r2SCAN predicts that an H atom (of a hydroxyl; nearest O at 0.973 and 1.93 Å; its O has Ga at 1.92 Å (which has 5 O), Ga at 1.92 Å (5 O)) at an O vacancy holding two H (charge +2; as one H on metal and a hydroxyl; the missing O was bonded to 2 Ga and 1 Zn; nearest metals Ga at 1.8 Å, Ga at 1.9 Å, Zn at 2.6 Å, Ga at 2.9 Å and Ga at 3.7 Å) in a-InGaZnO (In:Ga:Zn = 1:4:1) (remark: such values missed their lab check, which had only other elements; a learned potential made the glass) has a quadrupolar coupling C_Q(²H) of 0.261 MHz and an electric field gradient asymmetry parameter of 0.08.

LAK on r2SCAN geometries gives an H atom (of a hydroxyl; nearest O at 0.988 and 1.89 Å; its O has Ga at 1.88 Å (which has 4 O), In at 2.15 Å (6 O)) at interstitial H (charge +1; as a hydroxyl; nearest metals Ga at 2.4 Å, In at 2.5 Å, Ga at 2.5 Å, Ga at 2.8 Å and Ga at 3.0 Å) in a-InGaZnO (In:Ga:Zn = 2:3:1) (remark: such values missed their lab check, which had only other elements; a learned potential made the glass; includes a lasting rearrangement of the glass) a quadrupolar coupling C_Q(²H) of 0.222 MHz and an electric field gradient asymmetry parameter of 0.06.

r2SCAN predicts that an H atom (of a hydroxyl; nearest O at 0.968 and 2.36 Å; its O has Ga at 1.83 Å (which has 4 O), Ga at 2.04 Å (5 O)) at an O vacancy holding two H (charge +2; as one H on metal and a hydroxyl; the missing O was bonded to 2 Ga and 1 Zn; nearest metals Ga at 1.7 Å, Ga at 1.9 Å, Zn at 2.3 Å, Zn at 2.7 Å and Ga at 3.4 Å) in gallium zinc oxide (amorphous, 1 Ga per 1 Zn) (remark: such values missed their lab check, which had only other elements; a learned potential made the glass) has a quadrupolar coupling C_Q(²H) of 0.289 MHz and an electric field gradient asymmetry parameter of 0.08.

LAK on r2SCAN geometries gives an H atom (of a hydroxyl; nearest O at 0.989 and 1.80 Å; its O has In at 2.32 Å (which has 6 O), In at 2.34 Å (5 O), In at 2.35 Å (6 O)) at interstitial H (charge +1; as a hydroxyl; nearest metals In at 2.7 Å, Zn at 2.9 Å, In at 3.0 Å, Zn at 3.0 Å and In at 3.0 Å) in a-InGaZnO (In:Ga:Zn = 2:2:1) (remark: such values missed their lab check, which had only other elements; a learned potential made the glass; includes a lasting rearrangement of the glass) a quadrupolar coupling C_Q(²H) of 0.221 MHz and an electric field gradient asymmetry parameter of 0.02.

LAK on r2SCAN geometries predicts that an H atom (of a hydroxyl; nearest O at 1.033 and 1.47 Å; its O has Zn at 1.99 Å (which has 4 O), Zn at 1.99 Å (4 O), Zn at 1.99 Å (4 O)) at interstitial H (charge +1; as a hydroxyl; nearest metals Zn at 2.4 Å, Zn at 2.4 Å, Zn at 2.5 Å, Zn at 2.5 Å and In at 3.0 Å) in indium zinc oxide (amorphous, 1 In per 3 Zn) (remark: such values missed their lab check, which had only other elements; a learned potential made the glass; includes a lasting rearrangement of the glass) has a quadrupolar coupling C_Q(²H) of 0.122 MHz and an electric field gradient asymmetry parameter of 0.13.

r2SCAN predicts that an H atom (of a hydroxyl; nearest O at 0.970 and 2.46 Å; its O has Zn at 2.07 Å (which has 4 O), In at 2.27 Å (6 O), In at 2.37 Å (6 O)) at interstitial H (charge +1; as a hydroxyl; nearest metals Zn at 2.4 Å, In at 2.7 Å, In at 2.7 Å, In at 2.8 Å and Zn at 2.9 Å) in a-InGaZnO (In:Ga:Zn = 2:1:2) (remark: such values missed their lab check, which had only other elements; a learned potential made the glass) has a quadrupolar coupling C_Q(²H) of 0.293 MHz and an electric field gradient asymmetry parameter of 0.02.

r2SCAN predicts that an H atom (neighbours Ga at 1.80 Å (which has 4 O), In at 1.97 Å (4 O), In at 2.41 Å (5 O); nearest O at 2.43 and 2.58 Å) at an O vacancy holding one H (charge -1; as H on metal; the missing O was bonded to 2 In and 1 Ga; nearest metals Ga at 1.9 Å, In at 2.2 Å, In at 2.3 Å, In at 3.0 Å and In at 3.6 Å) in amorphous In-Ga oxide (In:Ga = 2:1) (remark: such values missed their lab check, which had only other elements; a learned potential made the glass; it may ionize in a larger cell; metals trap two of the electrons, and in HSE06 such forms are almost never as stable as charge +1; includes a lasting rearrangement of the glass) has a quadrupolar coupling C_Q(²H) of 0.035 MHz and an electric field gradient asymmetry parameter of 0.85.

LAK on r2SCAN geometries predicts that an H atom (of a hydroxyl; nearest O at 1.040 and 1.42 Å; its O has Ga at 1.87 Å (which has 5 O), In at 2.19 Å (6 O)) at interstitial H (charge +1; as a hydroxyl; nearest metals Ga at 2.3 Å, Ga at 2.5 Å, In at 2.5 Å, Ga at 2.6 Å and Ga at 3.0 Å) in indium gallium oxide (amorphous, 1 In per 5 Ga) (remark: such values missed their lab check, which had only other elements; a learned potential made the glass) has a quadrupolar coupling C_Q(²H) of 0.111 MHz and an electric field gradient asymmetry parameter of 0.10.